Calculated properties

Compound	Space group	Case	Functional	Remark	Result	experimental value
Heusler MnCo<sub>2</sub>Si	-	substitutional germanium impurity at the cobalt site, substituted fraction x = 1/16	MACE-MPA-0 (machine-learned potential)	-	energy of substitution 2.14 eV	-
Hg2SSe	I-42d	(110) surface, 6.4 Å film	TASK	-	electron affinity 4.13 eV	-
Ba<sub>2</sub>CePtO<sub>6</sub>	Fm-3m	neutral oxygen vacancy, 40-atom simulation cell, with respect to the elemental phases	DFT (PBEsol)	-	formation energy 3.11 eV	-
Mg<sub>2</sub>MnPd<sub>3</sub>	P-3m1	neutral hydrogen interstitial, supercell size: 36 atoms	DFT (PBEsol)	not the ground state	DOS near E<sub>F</sub> (about ±0.4 eV) 0.437 states/eV per atom; spin polarization near E<sub>F</sub> -23.65 %; total spin moment per cell 25.84 Bohr magnetons; largest on-site spin moment 3.943 Bohr magnetons	-
Zr<sub>5</sub>In<sub>3</sub>	Cmmm	-	hybrid DFT (HSE06)	-	DOS near E<sub>F</sub> (about ±0.4 eV) 0.678 states/eV per atom; Voigt–Reuss–Hill shear modulus 44.22 GPa; Young's modulus E in the Hill approximation 115.2 GPa; ν (Hill average) 0.302	-
Ti<sub>2</sub>PdIn	P4/mmm	neutral palladium vacancy, supercell size: 32 atoms	DFT (r2SCAN)	-	mean radial displacement of the defect's first coordination shell (positive outward) 0.013 Å; maximum host-atom displacement 0.035 Å	-
Ta	Im-3m	(311) surface, 3.5 Å film	HSE12s	doubtful: it includes the strain energy of another functional's geometry	E<sub>surf</sub> 2.93 J m-2	Ta (bcc, Im-3m): mean surface energy = 2.8 J/m²
La<sub>2</sub>PtSn<sub>2</sub>	C2/m	-	rVV10	-	DOS near E<sub>F</sub> (about ±0.2 eV) 0.635 states/eV per atom	-